DFT results

[r2SCAN] Ba2AuZn2 intermetallic (#12): unscreened free-carrier plasma energy ħω_p = 2.86 eV, smallest principal Drude plasma energy ħω_p = 2.26 eV, lowest plasmon energy = 7.55 eV, −ε_1/ε_2 at 633 nm = 1.0, fraction of incident sunlight absorbed by an opaque specimen = 36 %, daylight transmission at 10 nm thickness = 46 %
[r2SCAN] Ag3ZnAl3 (R3m): bare plasma frequency ω_pl = 6.58 eV, RMS Fermi velocity = 11.6 ×10⁵ m/s, ρλ = 13.8 ×10⁻¹⁶ Ω m², lowest free-carrier plasma energy = 6.40 eV, largest intraband plasma frequency = 6.66 eV, electrical resistivity times electron mean free path (ρ·λ) for transport along the best axis = 13.7 ×10⁻¹⁶ Ω m²
[r2SCAN] CaAgZnGa2 intermetallic (#119): mean atomic volume = 19.7 Å^3/atom
[r2SCAN] Sc2RuSn2 intermetallic (#12): heat of formation = -0.58 eV per atom
[r2SCAN] CdMo6S8 (cadmium molybdenum sulfide) (#148): mean interband ε″ (800–2500 nm) = 6.5
[r2SCAN] AgAuNb2S4 (silver gold niobium sulfide) (#164): wavelength at the reflectance minimum = 470 nm, reflectance at the dip = 28 %
[r2SCAN] CaWN3 (calcium tungsten nitride) (#12): calcium electric field gradient (V_zz) = 3.78 ×10²¹ V/m², EFG asymmetry (Ca) = 0.58, abs(C_Q) for Ca = 3.73 MHz, highest zero-field quadrupole resonance frequency of the Ca nuclei = 0.770 MHz, tungsten electric field gradient (V_zz) = 14.6 ×10²¹ V/m², EFG asymmetry (W) = 0.65
[r2SCAN] MoPt2Cu intermetallic (#123): 4d-projected electron count per Mo site in the occupied bands = 5.1, DOS-weighted average of E − E_F over occupied Mo 4d states = -3.07 eV, 5d-projected electron count per Pt site in the occupied bands = 8.9, DOS-weighted average of E − E_F over occupied Pt 5d states = -3.94 eV, 3d-projected electron count per Cu site in the occupied bands = 9.7, DOS-weighted average of E − E_F over occupied Cu 3d states = -2.40 eV